Calculated properties

| Formula | Symmetry | System | Functional | Remark | Result |
|---|---|---|---|---|---|
| PtSi2 | No. 12 | - | DFT (LDA) | - | density of states within about 0.2 eV of the Fermi energy 0.202 states/eV per atom |
| manganese tetraboride | No. 71 | +2.4% equibiaxial strain in (100) | DFT (LDA) | - | density of states within about 0.2 eV of the Fermi energy 0.249 states/eV per atom; spin polarization ratio near the Fermi energy 16.60 %; largest single-site spin moment (m_max) 0.440 μB |
| Fe5Si | No. 12 | FM | DFT (LDA) | - | density of states within about 0.2 eV of the Fermi energy 0.877 states/eV per atom; spin polarization ratio near the Fermi energy 22.02 %; largest single-site spin moment (m_max) 2.143 μB |
| Au2Ag6As | No. 71 | constrained to the Au2Ag6Sb lattice | r2SCAN+SOC | doubtful | density of states within about 0.2 eV of the Fermi energy 0.321 states/eV per atom |
| hexagonal tantalum diboride | - | +3% equibiaxial strain in (10-10) | TM | - | density of states within about 0.2 eV of the Fermi energy 0.357 states/eV per atom; average Fermi velocity 8.311 10⁵ m/s; strain energy 31.27 meV/atom; mean in-plane stress σ∥ (positive = tensile) 17.52 GPa |
| WPd3Cu2 | No. 123 | +1% equibiaxial strain in (001) | HSE03 | - | density of states within about 0.2 eV of the Fermi energy 0.427 states/eV per atom |
| Ti2AlO | P63/mmc | - | GAM | - | density of states within about 0.2 eV of the Fermi energy 0.677 states/eV per atom |
| Pt6GeSi2 | No. 69 | -0.8% equibiaxial strain in (001) | DFT-r2SCAN | - | density of states within about 0.2 eV of the Fermi energy 0.253 states/eV per atom; strain energy 2.951 meV/atom; mean in-plane stress σ∥ (positive = tensile) -3.530 GPa |